DFT results

Task: estimate the PBEsol ΔSCF on r2SCAN+rVV10 geometries result for a C atom (in C2H6N; bonded to 3 H and N; one of 2 alike) of reacted ZrCp(NMe2)3 (split into C9H17N2Zr (on O) and C2H6N (on Si)) on dried amorphous SiO2, with strained, exposed Si and 1.4 free OH per nm² (coverage 0.69 per nm²) (remark: its lab check passed, but had no case like this; one small patch, and a learned potential made the glass; the surface is metastable, as it has a lower form; other products may be lower).
Answer: EB(C 1s) (adsorbate-free surface E_vac = 0, calibrated to one experimental line) 291.05 eV